Computed values

Calculations on the neutral Pt self-interstitial in La₂Pt₃InGa₄ (#115) (pure-element reservoirs, 30-atom supercell) with r2SCAN+SOC (remark: doubtful: it includes the strain energy of another functional's geometry) yield a defect formation enthalpy ΔHf of 0.65 eV.

With PBEsol, we obtain for a neutral missing Si atom (site 6 of 6) in Sn₃GeSi₆ (#8) (pure-element reservoirs, 30-atom supercell) a defect formation enthalpy ΔHf of 1.50 eV.

With r2SCAN+SOC, we obtain for neutral antisite S on the Se sublattice (site 2 of 3) in Ta₂Mo₂S₅Se₃ (#156) (pure-element reservoirs, 48-atom supercell) (remark: doubtful: it includes the strain energy of another functional's geometry) a defect formation enthalpy ΔHf of -0.39 eV.

Calculations on neutral antisite Ga on the Ti sublattice in TiMo₂GaC₂ (#194) (pure-element reservoirs, 48-atom supercell) with r2SCAN+SOC yield a defect formation enthalpy ΔHf of 5.42 eV.

With r2SCAN, we obtain for a neutral Au vacancy (site 4 of 4) in Au3CuSn4 (P-3m1) (48-atom cell, from the pure elements) a defect formation enthalpy ΔHf of 0.44 eV.

With mBEEF, we obtain for a neutral Li interstitial defect in GeSi₁₁ (#157) (Si-rich limit, 36-atom supercell) (remark: doubtful: it includes the strain energy of another functional's geometry) a defect formation enthalpy ΔHf of 0.38 eV.

With r2SCAN, we obtain for a neutral Ca vacancy in CaZrIr2 (P4/mmm) (32-atom cell, from the pure elements) a defect formation enthalpy ΔHf of 3.06 eV.

Calculations on the neutral S self-interstitial in Pb₄SnS₄Se (#8) (pure-element reservoirs, 30-atom supercell) with PBEsol yield a defect formation enthalpy ΔHf of 1.43 eV.

Calculations on a neutral Zr-on-Hf antisite in Hf3Zr3NiSb2 (P31m) (27-atom cell, from the pure elements) with MACE-MPA-0 (machine-learned potential) yield a defect formation enthalpy ΔHf of -0.06 eV.

Calculations on a neutral missing Na atom in NaLiBe₂P₂ (#164) (pure-element reservoirs, 54-atom supercell) with PET-MAD-S 1.6 (machine-learned potential) yield a defect formation enthalpy ΔHf of 1.71 eV.

With r2SCAN, we obtain for a neutral missing O atom (site 1 of 3) in La₂Ti₂O₇ (lanthanum dititanate) (#12) (pure-element reservoirs, 33-atom supercell) a defect formation enthalpy ΔHf of 6.20 eV.

Calculations on a neutral missing Mg atom in SrMgAl₃ (#119) (pure-element reservoirs, 45-atom supercell) with SevenNet-0 (machine-learned potential) yield a defect formation enthalpy ΔHf of 0.44 eV.

Calculations on a neutral Si vacancy (site 4 of 8) in GeSi4C2 (Cm) (42-atom cell, from the pure elements) with PBEsol yield a defect formation enthalpy ΔHf of -0.86 eV.

Calculations on a neutral missing Ti atom in a sheet of GeTiTe₃ (pure-element reservoirs, 30-atom supercell) with r2SCAN (remark: doubtful: the cells may be in different spin or electronic states, so their differences needn't come from the stated change) yield a defect formation enthalpy ΔHf of 2.36 eV.

With r2SCAN, we obtain for neutral antisite Po on the Cu sublattice in Ra₂CuPoO₆ (#225) (pure-element reservoirs, 40-atom supercell) a defect formation enthalpy ΔHf of -2.61 eV.

Calculations on a neutral missing Al atom (next to 2 As and 2 P) in Ga₂Al₂P₃As (#6) (pure-element reservoirs, 32-atom supercell) with HSE06 (remark: doubtful: it includes the strain energy of another functional's geometry) yield a defect formation enthalpy ΔHf of 5.40 eV.

Calculations on a neutral missing Zn atom (site 2 of 2) in Mg₂Zn₂STe₃ (#6) (pure-element reservoirs, 32-atom supercell) with PET-OMat-S (machine-learned potential) yield a defect formation enthalpy ΔHf of 2.47 eV.

With LDA, we obtain for the neutral K self-interstitial in TlSe-type KInS₂ (#140) (pure-element reservoirs, 32-atom supercell) (remark: doubtful: it includes the strain energy of another functional's geometry) a defect formation enthalpy ΔHf of 1.13 eV.

With SG4, we obtain for the neutral Au self-interstitial in Mg₃Y₃PdAuCu (#143) (pure-element reservoirs, 27-atom supercell) (remark: doubtful: it includes the strain energy of another functional's geometry) a defect formation enthalpy ΔHf of -0.06 eV.

Calculations on the neutral Sn self-interstitial in Sn₂GeS₃Se₃ (#156) (pure-element reservoirs, 36-atom supercell) with r2SCAN+D3(BJ) (remark: doubtful) yield a defect formation enthalpy ΔHf of -0.15 eV.

Calculations on a neutral Co-on-Ti antisite (11-fold site) in Ti6CoS2 (P31m) (27-atom cell, from the pure elements) with SevenNet-l3i5 (machine-learned potential) yield a defect formation enthalpy ΔHf of 0.61 eV.

With LAK, we obtain for the neutral Ag self-interstitial in Au₅AgSi (#123) (pure-element reservoirs, 28-atom supercell) (remark: doubtful: it includes the strain energy of another functional's geometry) a defect formation enthalpy ΔHf of 1.93 eV.

Calculations on a neutral missing N atom (site 6 of 8) in Ge₃Si₃N₈ (#143) (pure-element reservoirs, 28-atom supercell) with PBEsol yield a defect formation enthalpy ΔHf of 5.86 eV.

With PBEsol, we obtain for a neutral missing P atom (10-fold site) in Ni₁₂P₅ (#2) (P-rich limit, 34-atom supercell) a defect formation enthalpy ΔHf of 2.64 eV.